Simulation summary

The (P_Ge + V_Si) complex in zinc-blende SiGe (an ordered alloy, charge 0, spin 1/2, about Cs symmetry, nucleus: Si with 4 Ge at 2.39 to 2.41 Å, 2.4 Å from the atom with the most spin, mean of 2 alike) was studied in DD-PBE0 on HSE06 geometries (remark: the isotropic part lacks core polarization), where its isotropic ²⁹Si hyperfine coupling a equals -9.24 MHz and its axial ²⁹Si hyperfine coupling b (A∥ = a + 2b) equals -4.06 MHz. A Zn atom (in HOZn; bonded to O, and to 3 O of the surface) of the adsorbed product of the step O-ZnEt* + H2O → O-Zn(OH)* + C2H6 (earlier: ZnEt2 binds at O-H and loses Et as C2H6) on amorphous InGaZnO4 surface at a coverage of 6.9 OH per nm² (coverage 0.86 per nm²) was studied in r2SCAN ΔSCF on r2SCAN+rVV10 geometries (remark: its lab check passed, but had no case like this; one small patch, and a learned potential made the glass; the surface is metastable, as it has a lower form; its calibration, in a metal, may not carry over; the product may have lower forms), where its core-level Zn 2p3/2 binding energy (from the vacuum level of the adsorbate-free surface, calibrated to one measured line) equals 1026.83 eV. Within PBE0-D3(BJ), the gas-phase reaction WOCl4(NH3) → WOCl4 + NH3 (remark: this method missed its lab check) is found to have a bond dissociation enthalpy at 298 K of 90.9 kJ/mol and a reaction entropy at 298 K and 1 bar of 126 J/(mol K). Within scalar-relativistic CCSD(T), a neutral C atom interacting with a neutral Al atom in vacuum (lowest electronic state found, head-on collision, by centre-of-mass energy) (remark: not checked against measurements) is found to have a distance of closest approach (at 1 eV) of 1.427 Å, a distance of closest approach (at 3 eV) of 1.349 Å, a distance of closest approach (at 10 eV) of 1.184 Å, a distance of closest approach (at 30 eV) of 0.942 Å, a distance of closest approach (at 100 eV) of 0.657 Å and a distance of closest approach (at 300 eV) of 0.458 Å. columnar-ordered Mg-substituted wurtzite ZnO (Mg on 25% of cation sites, filled columns parallel to the c axis) (stress-free, Zn36Mg12O48 cell, single domain) was studied in r2SCAN+rVV10 (remark: not checked against measurements), where its piezoelectric constant e33 equals 1.39 C/m², its piezoelectric constant e31 equals -0.65 C/m², its piezoelectric constant e15 equals -0.50 C/m² and its piezoelectric constant e31,f of a clamped film equals -1.41 C/m². An O atom (neighbours Ga at 1.84 Å (which has 4 O), Ga at 1.97 Å (4 O), In at 2.15 Å (5 O), Zn at 2.43 Å (4 O); 2.61 Å from the defect) at interstitial H (charge 0; as H on metal; nearest metals Zn at 1.8 Å, Zn at 2.3 Å, Zn at 2.3 Å, Ga at 2.3 Å and Ga at 2.5 Å) in non-crystalline In–Ga–Zn oxide with [In]:[Ga]:[Zn] = 4:1:1 was studied in LAK on r2SCAN geometries (remark: a learned potential made the glass; the structure isn't a minimum in HSE06; this form is never the stable one in HSE06), where its net s spin on the atom (in its PAW sphere) equals 0.003 electrons and its net p spin on the atom (in its PAW sphere) equals 0.050 electrons. the gas-phase reaction [GaCl]2 → 2 GaCl was studied in a collision-limit estimate on ωB97M(2)//PBE0-D3(BJ) (remark: not checked against measurements), where its log10 of an upper bound on the high-pressure rate constant in s⁻¹ (200 °C) equals 9.9, its log10 of an upper bound on the high-pressure rate constant in s⁻¹ (300 °C) equals 11.0 and its log10 of an upper bound on the high-pressure rate constant in s⁻¹ (400 °C) equals 11.8. A C atom (bonded to 2 H, C and S) of intact adsorbed EtSH on bare NiAl(110) (coverage 1.08 per nm²) was studied in r2SCAN on r2SCAN+rVV10 geometries, where its Bader charge of C (ground state) equals -0.10 e, its Bader charge of C (with the core hole, counting its charge) equals -1.08 e and its adsorbate's gain of Bader electrons with the core hole (which overstates the charge transfer) equals 0.59. Within rev-vdW-DF2, SiIOH* → SiOH* + I* on the Si-terminated tetragonal MoSi2(112) surface is found to have a Si-I distance in the transition state (breaking bond) of 2.73 Å, a magnitude of the transition state's imaginary frequency (rigid slab) of 8 cm-1, a net Bader charge on the adsorbate in the transition state of -0.21 e and a zero-point correction to the forward barrier of -0.02 eV. Within rev-vdW-DF2, the surface reaction CO2_ads → CO_ads + O_ads on Ru(0001) with 9.8 × 10¹⁴ cm⁻² of preadsorbed O (1.02 nm² cell) (remark: this method missed its lab check on clean surfaces' barriers; it binds differently on the clean surface) is found to have an energy of the transition state less that on the clean surface, both relative to the gas of 0.82 eV. Within r2SCAN+rVV10//rev-vdW-DF2, the reaction MoO2(CH3)Cl* + H* → MoO2Cl* + CH4* on Mo(111) (remark: this method puts whole depositions too far uphill) is found to have a reaction energy (each species adsorbed separately) of 0.11 eV. Within r2SCAN with a full core hole, an O atom (neighbours In at 2.03 Å (which has 5 O), In at 2.19 Å (6 O), In at 2.21 Å (6 O), In at 2.22 Å (5 O); 2.58 Å from the defect) at an O vacancy (charge +2; the missing O was bonded to 4 In; nearest metals In at 1.9 Å, In at 2.3 Å, In at 2.6 Å, In at 2.8 Å and In at 3.0 Å) in amorphous In2O3 (1 eV broadening, energy scale calibrated to ZnO's measured peak) (remark: such values missed their lab check; a learned potential made the glass) is found to have an onset of the O K-edge absorption (where the cross-section reaches 0.25 Mb) of 532.05 eV, a centroid of the O K-edge absorption (over 528 to 548 eV) of 537.90 eV, a peak energy of the O K-edge absorption (1st of 2 peaks) of 534.4 eV and a peak energy of the O K-edge absorption (2nd of 2 peaks) of 536.2 eV. Within ωB97M-V without VV10//ωB97X-D3(BJ), gaseous CrO2HEt (name: ethylhydridodioxochromium) is found to have a dipole moment of 4.93 D. a neutral H atom interacting with a neutral Au atom in vacuum (lowest electronic state found) was studied in scalar-relativistic r2SCAN, where its highest occupied orbital energy (0.3 Å apart) equals -6.94 eV, its highest occupied orbital energy (0.35 Å apart) equals -6.95 eV, its highest occupied orbital energy (0.4 Å apart) equals -6.95 eV, its highest occupied orbital energy (0.45 Å apart) equals -6.94 eV, its highest occupied orbital energy (0.5 Å apart) equals -6.94 eV and its highest occupied orbital energy (0.6 Å apart) equals -6.92 eV. Within HSE06 + Boltzmann transport with a constant mean free path, LiPd2Sn (space group Fm-3m) (r2SCAN structure) (remark: the same calculation in r2SCAN missed its lab check; the lattice has imaginary phonons at 295 K in one or more functionals) is found to have an ordinary weak-field Hall coefficient at 295 K (negative if electron-like) of 0.061 ×10⁻¹⁰ m³/C. A Ga atom (neighbours O at 1.90, 1.91, 1.93, 1.95 and 1.96 Å; nearest metal Ga at 2.89 Å; 4.76 Å from the defect) at an O vacancy holding one H (charge 0; as H on metal; the missing O was bonded to 2 Ga and 1 Zn; nearest metals Ga at 1.9 Å, Ga at 2.0 Å, Zn at 2.3 Å, Ga at 3.2 Å and Ga at 3.3 Å) in amorphous GaZnO_x (Ga/Zn = 5/1) was studied in HSE06 on r2SCAN geometries (remark: a learned potential made the glass; it may ionize in a larger cell; this form is never the stable one in HSE06), where its net s spin on the atom (in its PAW sphere) equals 0.002 electrons, its net p spin on the atom (in its PAW sphere) equals 0.000 electrons and its net d spin on the atom (in its PAW sphere) equals 0.000 electrons. the first intermediate in the aqueous cleavage of the Si-O bond of SiF3-OSiH3 (a cluster model of SiO2) by water (helped by H3PO4) (3 further explicit waters, etchant at 1 mol/L, associative path; at this point: adduct) was studied in B3LYP-D4/C-PCM, where its Si-O distance (bond to the leaving group) equals 1.667 Å. Within ωB97M-V//ωB97X-D3(BJ), the gas-phase dissociation AlCl2(OPh) → AlCl2 + OPh (remark: not checked against measurements) is found to have a bond dissociation energy at 0 K of 4.14 eV. C on Si's site next to interstitial O in alpha-quartz SiO2 (space group P3221) (charge 0, atom: Si with 4 O at 1.61 to 1.66 Å, 2.7 Å from the defect) was studied in HSE06 ΔSCF on r2SCAN geometries (remark: such values missed their lab check; the frozen core may make Si's shifts 10 to 20% too large), where its core-level Si 2p binding-energy shift (relative to the perfect crystal) equals 0.28 eV. The etch step *Al + *OH + HF(g) + NH3(g) → *Al-F + H2O(g) + NH3(g) (HF turning OH into H2O, with NH3 as the proton's relay) on AlN(0001) with 75% of the top-layer Al atoms terminated by OH and 25% by H2O (1.00 nm² cell) was studied in r2SCAN+rVV10 (remark: other bonds change too; the polar slab has an unscreened field; the saddle covers only a later part of the step; the surface is metastable, as it has a lower form), where its change in the cell's outward dipole (at the transition state, from the surface before the step) equals 0.30 e Å. a single Au adatom on bare TiN(100) (unreacted with the surface) was studied in PBEsol (remark: the same calculation in r2SCAN+rVV10 missed its lab check), where its binding energy against the free atom (positive if bound) equals 2.58 eV. the reaction Si(CH3)3(N(C(CH3)(NCH3))(CH3))* → Me-amd* + Si(CH3)3* on Ir(111) (Me-amd: N,N'-dimethylacetamidinate) was studied in r2SCAN+rVV10//rev-vdW-DF2 (remark: the same calculation in rev-vdW-DF2 missed its lab check), where its activation barrier from the adsorbed reactant equals 0.92 eV and its energy of the transition state relative to the gas-phase reactant equals -1.53 eV. Interstitial S in CoAl (space group Pm-3m) (under 1 bar each of H2S and H2, if no compound forms) was studied in RPBE on rescaled r2SCAN geometries (remark: not checked against measurements; run without spin, though r2SCAN would give the crystal moments; the small cell strains the interstitial, raising its energy), where its log10 of the solubility in S atoms per host atom (100 °C) equals -75.5, its log10 of the solubility in S atoms per host atom (400 °C) equals -42.8 and its log10 of the solubility in S atoms per host atom (800 °C) equals -27.6. a neutral In atom interacting with a neutral La atom in vacuum (lowest electronic state found, head-on collision, by centre-of-mass energy) was studied in scalar-relativistic LDA (remark: not checked against measurements), where its distance of closest approach (at 1000 eV) equals 0.733 Å and its distance of closest approach (at 3000 eV) equals 0.531 Å.